Simulation summary

CdLiSeH [R3̄m, no. 166], in the LiZnSeH lattice by DFT (PBEsol) => electron effective mass 0.38 m_e
Zn₄Pb₆Se₂TeS₇ [Pm, no. 6] by DFT (PBEsol) (remark: doubtful) => electron effective mass 0.26 m_e
CrInCs₂Cl₆ [Fm3̄m, no. 225] by DFT (r2SCAN) (remark: not the ground state) => electron effective mass 0.43 m_e
ZnHgO₂ [R3̄m, no. 166], under biaxial strain of -0.8% in the (101̄0) plane by optB88-vdW (remark: doubtful: a label or description may not fit the structure that was computed) => electron effective mass 0.35 m_e
Mo₂MgCaN₆ [P1, no. 1], biaxially strained by +2% in the (010) plane, cell otherwise fixed by vdW-DF => electron effective mass 0.85 m_e
C₃H₂₀N₄O₁₀ [Fmm2, no. 42], 1 GPa by r²SCAN+D3(BJ)-ATM => electron effective mass 0.63 m_e
PdRb₂H₆ [Fm3̄m, no. 225], under biaxial strain of +1% in the (001) plane by DFT (PBEsol) (remark: doubtful) => electron effective mass 0.71 m_e
PbCd3S4 [Pm], +0.75% biaxial strain in the (001) plane by hybrid DFT (HSE06) => electron effective mass 0.29 m_e
C₅H₅NO₃S [P2₁/c, no. 14] by rVV10 => electron effective mass 2.26 m_e
In₂LaNaI₆ [R3, no. 146], uniaxially strained by -3% along [0001] by hybrid DFT (HSE06) (remark: doubtful: two programs disagree under PBEsol) => electron effective mass 1.55 m_e
MoWN4 [P-6m2] by hybrid DFT (HSE06) => electron effective mass 0.52 m_e
Ni₂Ca₅Sr₃S₁₂ [R32, no. 155], under biaxial strain of -0.8% in the (112̄0) plane by DFT (PBEsol) (remark: doubtful: the gap is so narrow that the bands may be inverted) => electron effective mass 0.52 m_e
HfLaPO₆ [P312, no. 149] by hybrid DFT (HSE06) => electron effective mass 0.61 m_e
C₁₀H₁₀Cl₂HgN₆O₂ [P1̄, no. 2] by vdW-DF-cx (remark: doubtful) => electron effective mass 5.74 m_e
Zn8SeTe7 [Pmm2] by DFT (PBEsol) => electron effective mass 0.09 m_e
Zn₃MgSe₄ [Cc, no. 9] by r²SCAN+D3(BJ)-ATM => electron effective mass 0.15 m_e
TiMgCl₆ [P3, no. 143] by DFT (r2SCAN) => electron effective mass 3.72 m_e
Pt₂SnS₃Se₃ [P3m1, no. 156], biaxially strained by -2.4% in the (0001) plane, cell otherwise fixed by rVV10 (remark: doubtful: the gap is so narrow that the bands may be inverted) => electron effective mass 0.47 m_e
MgHgZnSe3 [Imm2] by DFT (r2SCAN) => electron effective mass 0.11 m_e
1T-hafnium(IV) selenide [P3̄m1, no. 164], uniaxially strained by -1.5% along [0001] by vdW-DF2 => electron effective mass 0.58 m_e
MoZnBa₂O₆ [Fm3̄m, no. 225] by hybrid DFT (HSE06) => electron effective mass 1.36 m_e
CH₂ClI [Pna2₁, no. 33] by optB86b-vdW => electron effective mass 1.36 m_e
MoV₂O₈ [Cmm2, no. 35], uniaxially strained by +1.5% along [100] by GLLB-SC => electron effective mass 1.04 m_e
Zn₂RbI₅ [C2, no. 5] by TASK => electron effective mass 0.85 m_e
InGaS3 [Cmc21], +2.4% biaxial strain in the (010) plane by PBEsol+D3 => electron effective mass 0.18 m_e